According to ωB97M-V/SMD//B3LYP-D4, HF attack on a Ge(SiH3)(OH)2-SiH3 cluster representing SiGe with Ge–Si bond rupture in aqueous medium (associative attack at 1 molar etchant, with 3 more water molecules included explicitly) (remark: this method missed its lab check) has an electronic energy change from the isolated reactants to the product complex of -69.7 kJ mol⁻¹.
At the B3LYP-D4/C-PCM level, Si-O bond breaking by H2SO4 in the water-solvated Si(CH3)(OH)2-OSiH3 cluster model of a low-permittivity organosilicate (associative mechanism, 3 additional explicit waters, preformed etchant complex at 1 mol/L) (remark: this method missed its lab check) shows a Gibbs free energy increase at 25 °C between the two points that define the ωB97M-V barrier of 79.2 kJ mol⁻¹.
According to HSE06-D3(BJ)//r2SCAN+rVV10, the reaction Co(CO)3(NO) → Co(CO)2(NO)* + CO on methylated amorphous SiO2 with 2.8 × 10¹⁴ Si-CH3/cm² and 1.4 × 10¹⁴ OH/cm² (SiOCH model) (surface cell area 1.45 nm²) (remark: not checked against measurements; its electronic state is in doubt; one patch of a glass that a learned potential made; the slab may have a lower form) has a reaction energy from the separated reactants to the adsorbed products of 0.41 eV, a reaction energy between isolated reactants and isolated products of 0.84 eV and a reaction energy for desorption of the gaseous product of 0.42 eV.
According to r2SCAN+rVV10, a single Si atom adsorbed on Cu(100) has an adatom–surface-atom exchange energy of 0.101 eV.
According to DFT-HSE06, a substitutional Ge dopant complexed with interstitial Fe in Si (charge +1, spin 3/2, about Cs symmetry, nucleus: Si with 4 Si at 2.33 to 2.39 Å and 1 Fe at 2.47 Å, 2.47 Å from the atom with the most spin) has an integrated spin magnetization in the atom's Voronoi volume of 0.011 electrons, a site-projected net spin of s character (PAW sphere) of -0.002 electrons, a p-projected spin magnetization within the atom's PAW sphere of 0.003 electrons and a d-orbital spin population in the atom's PAW sphere of 0.003 electrons.
At the RPBE//rev-vdW-DF2 level, CH3NCHC(CH2)O on a NiSi(010) surface terminated by both Ni and Si atoms (indexed with b < a < c) (remark: the same calculation in rev-vdW-DF2 missed its lab check) shows a formation energy relative to CH4(g), H2O(g), NH3(g) and H2(g) of 4.79 eV.
According to r2SCAN with half a core hole, an O atom (of a hydroxyl; neighbours Zn at 2.09 Å (which has 4 O), In at 2.32 Å (6 O), In at 2.39 Å (5 O); H at 0.968 Å; 0.97 Å from the defect) at interstitial H (charge +1; as a hydroxyl; nearest metals Zn at 2.6 Å, In at 2.7 Å, In at 2.7 Å, In at 2.9 Å and Zn at 2.9 Å) in amorphous In-Ga-Zn oxide (In:Ga:Zn = 5:1:6) (remark: such values missed their lab check; a learned potential made the glass) has an O K-edge NEXAFS onset shift referenced to the same atom without the defect of 2.38 eV and a shift of the intensity-weighted mean energy of the O K-edge absorption vs. the same atom with the defect absent of 1.39 eV.
At the DFT-PBEsol level, wurtzite Zn0.67Mg0.33O with Y on 4.17% of the cation sites and compensating vacancies on 2.08% of the cation sites (stress-free, one quasi-random Zn29Mg16Y2O48 cell) (remark: not checked against measurements) shows a static dielectric tensor component ε11 = ε22 at constant strain (3 ∥ c) of 8.00 and an ε33^S (static) of 10.23.
According to r2SCAN+rVV10, an F atom (bonded to Si; F-Si 1.66 Å) of intact adsorbed SiF4 on a-InGaZnO4 (6.9 OH/nm²) (surface coverage 0.86 nm⁻²) (remark: one small patch, and a learned potential made the glass; the surface is metastable, as it has a lower form; a bond of the surface opens) has a vertical offset Δz from the highest non-H atom of the pre-adsorption surface of 0.0 Å.
At the optB88-vdW//r2SCAN+rVV10 level, the reaction BuSH → C4H9S* + H* (by C-H scission; BuSH = butanethiol) on bare Rh(111) (0.99 nm² cell) (remark: not checked against measurements; its electronic state is in doubt; r2SCAN+rVV10's magnetism here may be an artefact) shows a ΔE_rxn (separated reactants → adsorbed products, surface annealed) of -1.49 eV.
At the r2SCAN with semicore states level, a Ga atom (bonded to 5 O at 1.92 to 2.17 Å) in non-crystalline Ga-Zn oxide of metal composition Ga:Zn = 1:2 (non-defective cell, melt-quench realization 2) (remark: such values missed their lab check; a learned potential made the glass) shows a ⁷¹Ga NMR quadrupolar coupling parameter C_Q of -10.9 MHz.
At the r2SCAN on r2SCAN+rVV10 geometries level, S-site-doped 2H-MoS2 (P63/mmc) with an atomic ratio P/(S + P) of 1% (3.7×10²⁰ cm⁻³) (bulk layered structure, periodically repeated neutral impurities, r2SCAN+rVV10 lattice of the pure host, spin-orbit coupling not included) (remark: not checked against measurements) shows a zone-folding-corrected Fermi velocity ratio vF(doped)/vF(undoped band) of 0.95, a band-unfolding weight on the Fermi surface of 83 %, a P character of the band at the Fermi surface of 4.2 % and a pre-doping band weight on the replaced atom at EF of 0.3 %.
According to ωB97M-V/SMD//B3LYP-D4, the aqueous HF + H3PO4 etch step that breaks the Si-O bond of the SiO2 model cluster Si(OSiH3)3-OH (associative mechanism, 3 additional explicit waters, preformed etchant complex at 1 mol/L) (remark: this method missed its lab check) has a largest free energy barrier at 25 °C measured from the reactants or any preceding minimum of 54.5 kJ mol⁻¹ and a lg(k/s⁻¹) per bond from Eyring theory at 25 °C and c(preassociated etchant) = 1 mol/L of 3.2.
According to HSE06 on r2SCAN geometries, a Zn atom (bonded to 4 O; 3.22 Å from the defect) at an O vacancy holding one H (charge +1; as H on metal; the missing O was bonded to 2 In and 2 Zn; nearest metals In at 1.9 Å, Zn at 2.5 Å, In at 2.6 Å, Zn at 3.0 Å and Zn at 3.4 Å) in amorphous phase of In-Ga-Zn-O with 1:1:2 cation stoichiometry (remark: such values missed their lab check; a learned potential made the glass) has a ⁶⁷Zn quadrupolar coupling constant C_Q of 28.1 MHz.
At the ωB97M-V//ωB97X-D3(BJ) level, the gas-phase dissociative ionization e⁻ + TaCl5 → TaCl4⁺ + Cl + 2 e⁻ (remark: not checked against measurements) shows a 0 K thermochemical limit for the reaction of 10.77 eV.
At the RPBE//rev-vdW-DF2 level, the loss of one H atom from adsorbed CH2CH(CH)O to the Ir(211) surface, leaving CHCH(CH)O* and H* (remark: not checked against measurements) shows a reaction energy with each species adsorbed separately of -0.43 eV.
At the ωB97X-D3(BJ) level, gaseous SeBr2⁺ (doublet, cation of: selenium dibromide) shows a charge on the Se atom from Hirshfeld population analysis (HPA) of 0.51 e, a Hirshfeld partial charge on each bromine atom of 0.24 e, a Hirshfeld ρs(Se) of 0.62 and a Hirshfeld spin density on each bromine atom of 0.19.
According to r2SCAN+rVV10, a Cl atom (bonded to Ti of the surface; one of 2 alike) of reacted Cl2 (split into 2 × Cl (on Ti)) on clean C54-TiSi2(001) (surface coverage 0.64 nm⁻²) (remark: the thin slab distorts; the surface is metastable, as it has a lower form; other products may be lower) has an adsorbate–surface Cl–Ti bond length of 2.26 Å and a vertical offset Δz from the highest non-H atom of the pre-adsorption surface of 2.4 Å.
According to LAK on r2SCAN geometries, a Zn atom (neighbours O at 1.85, 1.90 and 2.00 Å; H at 1.81 Å; nearest metal Zn at 2.83 Å; 1.81 Å from the defect) at interstitial H (charge 0; as H on metal; nearest metals Zn at 1.8 Å, Zn at 1.8 Å, Zn at 2.1 Å, Zn at 2.4 Å and Ga at 3.0 Å) in amorphous In-Ga-Zn oxide (In:Ga:Zn = 1:3:6) (remark: a learned potential made the glass; the structure isn't a minimum in HSE06; this form is never the stable one in HSE06) has a spin-up minus spin-down s-electron count in the atomic PAW sphere of -0.005 electrons, a p-projected spin density integrated over the atomic PAW sphere of 0.014 electrons and a d-orbital spin population in the atom's PAW sphere of 0.040 electrons.
At the a collision-limit estimate on ωB97M-V//PBE0-D3(BJ) level, the gas-phase reaction GeCl3(NH2) → GeCl3 + NH2 (remark: not checked against measurements) shows a log10 of an upper bound on the high-pressure rate constant in s⁻¹ at 200 °C of -20.1, a log10 of an upper bound on the high-pressure rate constant in s⁻¹ at 300 °C of -13.5 and a log10 of an upper bound on the high-pressure rate constant in s⁻¹ at 400 °C of -8.8.
According to r2SCAN on r2SCAN+rVV10 geometries, a Cl atom (bonded to Hf of the surface) of reacted HfCl4 (split into Cl3Hf (on Hf and O) and Cl (on Hf)) on monoclinic HfO2(-111) hydroxylated to 2.3 bridged and 2.3 terminal OH groups/nm² (surface coverage 0.76 nm⁻²) (remark: other products may be lower) has an atoms-in-molecules (AIM) charge on Cl in the ground state of -0.68 e, a Bader charge of Cl with the core hole (hole charge included) of 0.05 e and an adsorbate's uptake of Bader electrons in response to core ionisation (overstates the charge transfer) of 0.24.
At the scalar-relativistic PBE0 level, a pair of neutral He and Ta atoms in vacuum (lowest-energy electronic solution found, vs. two non-interacting atoms) (remark: not checked against measurements; lacks spin-orbit coupling, which matters here) shows an interaction potential at an internuclear distance of 0.6 Å of 140.4 eV, an interaction potential at an internuclear distance of 0.7 Å of 83.83 eV, an interaction potential at an internuclear distance of 0.8 Å of 52.14 eV, an interaction potential at an internuclear distance of 0.9 Å of 33.09 eV, an interaction potential at an internuclear distance of 1 Å of 21.07 eV and an interaction potential at an internuclear distance of 1.1 Å of 13.33 eV.
According to CCSD(T)//ωB97X-D3(BJ), the gas-phase dissociative ionization e⁻ + SiMe3(vinyl) → SiMe3 + C2H3⁺ + 2 e⁻ (remark: not checked against measurements) has a 0 K thermochemical limit for the reaction of 12.92 eV.
At the PBEsol (partly with r2SCAN force constants) + T-matrix and Boltzmann transport level, a Na dopant on a Ga site in alpha-Ga2O3 (charge state -2, free-carrier scattering neglected, directionally averaged) (remark: the same calculation in r2SCAN missed its lab check on dopants that give free carriers; the defect's scattering is probably a little low) shows a κL at 300 K with 1 × 10¹⁷ defects/cm³ of 15.3 W/m-K, a lattice thermal conductivity at 300 K for a defect concentration of 1 × 10¹⁸ cm⁻³ of 15.2 W/m-K, a κ_lat(300 K) at a defect concentration of 1×10¹⁹ cm⁻³ of 15.1 W/m-K, a lattice thermal conductivity κL (300 K, 1e20 defects/cm³) of 14.2 W/m-K and a phononic thermal conductivity at 300 K with 1 × 10²¹ defects per cubic centimetre of 9.99 W/m-K.